First-principles data

r²SCAN gives Ti₄PbN₂ (Cmcm) (in the unit cell of Ti₄GeN₂) a density of states within about 0.4 eV of the Fermi level of 0.441 states/eV per atom.
r²SCAN predicts that Sr2CuZn2Sb3 (P63/mmc) (at 0.5 GPa) has a lattice constant a of 4.508 Å, a lattice constant c of 24.19 Å, a density of 5.731 g/cm³ and a mean distance to the nearest neighbour of 2.835 Å.
MACE-MPA-0 (machine-learned potential) predicts that Mn₅Ga₂Al (I4/mmm) (remark: not the ground state) has a volume of 13 Å³ per atom.
PBEsol predicts that Ba₂UCrO₆ (Fm3̄m) has a density of 7.845 g/cm³, a mean distance to the nearest neighbour of 2.184 Å, a lattice constant a of 8.240 Å and a mean distance from the Cr site to its 4 nearest neighbours of 1.982 Å. In experiments on Ba2UCrO6 (Fm-3m), a = 8.297 Å (cubic ordered perovskite).
HSE06 gives GaAl₃P₃Sb (R3m) an electron effective mass of 0.24 electron masses.
rev-vdW-DF2 predicts that AgH₄WNS₄ (I4̄) has an onset of strong absorption (10 per μm) of 1.924 eV, a reflectance at 589 nm of 34.09 %, a refractive index at 589 nm of 3.373, an extinction coefficient at 589 nm of 1.161, a refractive index at 193 nm of 1.745 and an extinction coefficient at 193 nm of 1.392.
PET-MAD-S 1.6 (machine-learned potential) predicts that Ti₈Al₄CN₃ (P3̄m1) has a volume of 13 Å³ per atom.
r²SCAN predicts that Pd7Ag4 (C2/m) has a density of 11.29 g/cm³, a mean distance to the nearest neighbour of 2.781 Å, a lattice constant a of 18.46 Å, a lattice constant b of 2.798 Å, a lattice constant c of 6.902 Å and a β of the conventional cell of 103.9 °.